{"formula": "orthorhombic Ti2CoNiSi2(100) slab", "sg": "Pmn2_1", "case": "5.5 Å film", "xc": "PBE", "density of states N(E) averaged over approximately E_F ± 0.2 eV [states/eV per atom]": 1.043}
{"formula": "hexagonal Ni2SSe", "sg": "P-6m2", "xc": "PET-OMat-S (machine-learned potential)", "compression modulus [GPa]": 119}
{"formula": "orthorhombic Al5P2As2Sb(010) slab", "sg": "Imm2", "case": "4.0 Å film", "xc": "HSE06", "CBM depth below vacuum [eV]": 3.32}
{"formula": "rhombohedral HfZrC2", "sg": "R-3m", "case": "Cl substitutional on C, 1 in 14", "xc": "PET-MAD-S 1.6 (machine-learned potential)", "ΔE_sub [eV]": -0.69}
{"formula": "tetragonal Sr2VTaO6", "sg": "P4/mmm", "xc": "r²SCAN", "remark": "doubtful: it includes the strain energy of another functional's geometry", "formation energy [eV atom⁻¹]": -3.22}
{"formula": "trigonal TaNbN", "sg": "P31m", "case": "neutral antisite Nb on the Ta sublattice, 27-atom cell, from the pure elements", "xc": "r²SCAN", "remark": "doubtful: it includes the strain energy of another functional's geometry", "defect formation energy [eV]": -0.07}
{"formula": "orthorhombic CuHg3S4", "sg": "Pmm2", "case": "Ga substitutional on Hg (site 2 of 2), 16.7% Ga", "xc": "PBE", "remark": "doubtful: the average over energy may be far from the value at the Fermi level itself, and can even change the other way", "density of states N(E) averaged over approximately E_F ± 0.4 eV [states/eV per atom]": 0.246}
{"formula": "cubic lithium iodide(110) slab", "case": "4.3 Å film", "xc": "PBE", "ionization energy [eV]": 6.11, "experiment": "LiI (Fm-3m): ionisation energy 7.3 eV (photoemission threshold)"}
{"formula": "monoclinic GeSi3O8", "sg": "C2/m", "case": "neutral O monovacancy (site 3 of 3), 36-atom cell", "xc": "HSE06@PBE", "theoretical largest gap near E_F [eV]": 5.277, "theoretical electronic gap between occupied and empty levels [eV]": 5.277}
{"formula": "zinc-blende SiGe", "sg": "F-43m", "case": "neutral Ge monovacancy, 32-atom cell, Ge-rich", "xc": "MACE-MPA-0 (machine-learned potential)", "defect formation energy [eV]": 2.55}
{"formula": "tetragonal MgSn3O4", "sg": "I4mm", "case": "neutral O monovacancy, 32-atom cell, from the pure elements", "xc": "LDA", "defect formation energy [eV]": 4.54}
{"formula": "monoclinic Ge3Sb2Se6", "sg": "Cm", "case": "Cd substitutional on Sb (site 1 of 2), 1 in 6", "xc": "LDA", "remark": "doubtful: it includes the strain energy of another functional's geometry", "ΔE_sub [eV]": -0.88}